First-principles data

Cl interstitial in amorphous In-Ga-Zn-O (In:Ga:Zn = 3:1:1), three-coordinate chloride site when q = -1, r(Zn–Cl) = 2.36 Å, r(In–Cl) = 2.60 and 2.62 Å, E_C − E_F = 0, ½Cl2 reference state
functional: DFT (r2SCAN)
remark: a learned potential made the glass; not checked against measurements; one site in one model; includes a lasting rearrangement of the glass
energy required to form the defect in charge state -1: -1.03 eV

O vacancy in the vicinity of the a-InGaZnO4/a-SiO2 interface (model no. 2), distance to interface 1 = 3.2 Å, in a-InGaZnO4, neighbors 2 × Ga, 1 × Zn, E_F − E_VBM(a-InGaZnO4) = 0, μ from the O2 molecule
functional: hybrid DFT (HSE06)
remark: one site in one model; not converged with the cell's size; not checked against measurements
formation energy of the +1 charge state: 2.02 eV
formation energy of the 0 charge state: 4.01 eV

near-interface V_Ge in a SiO2/Si0.75Ge0.25(001) stack (Si0.75Ge0.25 strained to the Si lattice), 7.7 Å into the Si0.75Ge0.25 from interface 1, at a site bonded to 1 Ge + 3 Si, Fermi level at the VBM of Si0.75Ge0.25, against Ge
functional: hybrid DFT (HSE06)
remark: one site in one model; not checked against measurements
formation energy of the +1 charge state: 3.86 eV
formation energy of the 0 charge state: 3.85 eV

CH3CHOH on Rh(111) with 6.0 preadsorbed Cl atoms per nm², periodic surface cell of 1.01 square nanometres
functional: RPBE//rev-vdW-DF2
remark: the same calculation in rev-vdW-DF2 missed its lab check on clean surfaces
formation energy E_f with respect to gaseous CH4, H2O and H2: 2.79 eV
weakening of adsorption relative to the clean surface (positive if weaker): 0.32 eV

SiHOC(CF3)(CHC(CF3)(O)) adsorbed on Ir(211)
functional: rev-vdW-DF2
remark: this method missed its lab check
formation energy with respect to gaseous H2O, CH4, SiH4, HF and H2: 5.33 eV

Ta(CH3C(CH2)(CH3)N)(N(CH3)2)3 adsorbed on N-terminated ε-TaN(10-11)
functional: optB88-vdW//rev-vdW-DF2
remark: the same calculation in rev-vdW-DF2 missed its lab check
formation energy relative to Ta(s), CH4(g), NH3(g) and H2(g): 3.26 eV

CH3N adsorbed on Ni(111)
functional: RPBE//rev-vdW-DF2
remark: the same calculation in rev-vdW-DF2 missed its lab check
formation energy E_f with respect to gaseous CH4, NH3 and H2: 1.26 eV

cyclo-CCCH2CH2CH(O)CH adsorbed on Ru(0001)
functional: optB88-vdW//rev-vdW-DF2
remark: the same calculation in rev-vdW-DF2 missed its lab check
formation energy E_f with respect to gaseous H2O, CH4 and H2: 5.48 eV